DFT results

| Compound | Symmetry | System | Method | Result |
|---|---|---|---|---|
| ordered InP$_{0.5}$As$_{0.5}$ | P-4m2 | - | RPBE | arithmetic mean of the Voigt and Reuss shear moduli 26.84 GPa; VRH-averaged elastic modulus E 68.25 GPa; ΔE relative to P3m1 -7.08 meV per atom; ν (Hill average) 0.272; empirical Vickers hardness estimate 4.053 GPa; longitudinal sound velocity v$_l$ (polycrystalline) 4.242 km s⁻¹ |
| GaAlAsSb | P3m1 | +1% biaxial strain in the (0001) plane | optB88-vdW | mean atomic volume 27.4 Å3/atom |